Calculated properties

Crystal  Space group  System  Theory  Calculated widest band gap in the vicinity of the Fermi level [eV]  Calculated HOMO-LUMO gap [eV]
Ba2Ag2SeTeF2  P4mm  S dopant on a Te site, substituted fraction x = 1/4  DD-r2SCANH  2.790  2.790